Calculated properties

Fe2Cr3O12 (Pbcn)
functional: r²SCAN+U
density: 3.64 g/cm³
ΔE vs. competing phases: 12 meV/atom

AgZn2BO4 (I-42m)
functional: Boltzmann equation in r²SCAN
relative coherence contribution to the lattice thermal conductivity at 300 K (BTE, r2SCAN): 3.19 %
r2SCAN Boltzmann-transport lattice thermal conductivity anisotropy (highest/lowest direction) at 300 K: 1.36
smallest principal value of the lattice thermal conductivity tensor at 300 K from the Boltzmann transport equation with r²SCAN: 5.26 W/m·K
mean relative phonon linewidth at 300 K (BTE, r2SCAN): 2.00 %
κ_l,avg (300 K, phonon BTE, r2SCAN): 6.52 W/m·K
r2SCAN orientationally averaged lattice thermal conductivity κ_lat for 20 nm grains at 300 K: 2.9 W/m·K

SiTe2O8 (P-1)
functional: r²SCAN, from the elastic constants
compressional wave speed in the polycrystal: 6.73 km s⁻¹
v_t (polycrystal): 4.29 km s⁻¹
Θ_D (elastic): 592 K

CeMg2Si2-type BaPd2As2(001) slab, same facet, different termination
functional: r²SCAN
surface energy γ: 0.83 J/m2

Sr8Zr3TiGe4O24 (Pm-3m)
functional: r²SCAN
bulk elastic modulus: 185 GPa

Co4Ni4Cu (I4/mmm)
functional: r²SCAN
volume per atom: 10.7 A^3/atom

MgB2S4 (Imma)
functional: a learned potential, quasi-harmonic to first order, on a structure that the potential relaxed and DFT didn't
mean linear thermal expansivity at 300 K calculated with a machine-learned force field (MLFF): 4.1 ×10⁻⁶ K⁻¹
mean linear thermal expansion coefficient from 300 to 1000 K predicted by a machine-learning potential: 5.5 ×10⁻⁶ K⁻¹
thermodynamic Grüneisen parameter at 300 K computed with a machine-learned interatomic potential: 0.38
thermal pressure coefficient αK_T at 300 K (MLIP): 0.64 MPa/K
α_a(300 K) from a machine-learned interatomic potential: 5.0 ×10⁻⁶ K⁻¹
coefficient of thermal expansion in the b direction at 300 K calculated with a machine learning interatomic potential: 3.9 ×10⁻⁶ K⁻¹

Bi2SeS2 (Pnma)
functional: AMSET without the carriers' screening of phonons (r²SCAN's bands fitted to HSE06's, with spin-orbit coupling)
ratio of POP to total scattering rate for holes in the pristine crystal at T = 900 K: 95 %
thermoelectric power factor (PF) anisotropy ratio, best/worst axis, with hole doping optimized for the best axis (AMSET, T = 900 K): 2.9
doping-optimised p-type AMSET power factor along the most favourable axis at 900 K: 6.9 μW/(cm K²)
p-type conductivity at p = 10¹⁹ cm⁻³ and 900 K (AMSET): 3 S/cm
μ_h (p = 10¹⁹ cm⁻³, 900 K, AMSET): 2 cm²/Vs

Ta2NbWMo2N4 (Amm2)
functional: GGA-PBEsol
total magnetic moment per atom: 0.00 μ_B/atom

Li3CaSi8 (P-3m1)
functional: r²SCAN
bulk elastic modulus: 47 GPa

FeNi2Cu (P4/mmm)
functional: r²SCAN
volume per atom: 11.1 A^3/atom

Lu2HfO5 (Cmc21)
functional: PBE0
ΔE_f: -3.67 eV atom⁻¹

LiNi7O8 (Fm-3m)
functional: r²SCAN
remark: the magnetic order is undecided
maximum local magnetic moment: 1.59 μB
net magnetization: 0.08 T
abs((N_↑ − N_↓)/(N_↑ + N_↓)) at E_F: 100 %
FM stabilisation energy against the most favourable competing order: -129 meV per magnetic atom

LuB12 (Fm-3m)
functional: r²SCAN
density: 4.91 g/cm³
ΔE vs. competing phases: -28 meV/atom
cohesion energy: 6.31 eV atom⁻¹
Fermi-level density of states: 0.07 per eV per atom
experiment: density 4.87 g/cm³ (cubic)

Ti5In3 (P6_3/mcm)
functional: r²SCAN
total magnetic moment per atom: 0.03 μ_B/atom

cubic BAs (F-43m)
functional: HSE
calculated minimum direct band gap: 4.11 eV
experiment: smallest direct gap 4.12 eV (298 K, ellipsometry)